First-principles data

PW6B95-D3(BJ)//ωB97X-D3(BJ) (ωB97X-V for some structures) predicts that the gas-phase oxidative addition of SiH$_{2}$Cl$_{2}$ to Ru(C$_{6}$H$_{6}$) to form RuH(SiHCl$_{2}$)(C$_{6}$H$_{6}$) (remark: the same calculation in ωB97M-V missed its lab check on transition metals' reaction enthalpies) has a H(products) − H(reactants) at 298 K of -241.6 kJ/mol.
r²SCAN-D4//PBE0-D3(BJ) gives the gas-phase reaction MoO2F2 + SiH4 → MoO2HF + SiH3F (remark: not checked against measurements) a molar enthalpy of reaction, Δ_rH_m, at 298 K of 22.1 kJ/mol.
r²SCAN-D4//ωB97X-D3(BJ) predicts that the gas-phase protolysis Rh(CH2CHCH2)(CO)2 + CH3OH → Rh(CH3O)(CO)2 + CH3CHCH2 (remark: the same calculation in ωB97M-V missed its lab check on transition metals' reaction enthalpies) has a H(products) − H(reactants) at 298 K of 94.3 kJ/mol.
r²SCAN-D4//ωB97X-D3(BJ) predicts that the gas-phase abstraction MoH2Cp2 + OH → MoHCp2 + H2O (remark: the same calculation in ωB97M-V missed its lab check on transition metals' reaction enthalpies) has a H(products) − H(reactants) at 298 K of -197.9 kJ/mol.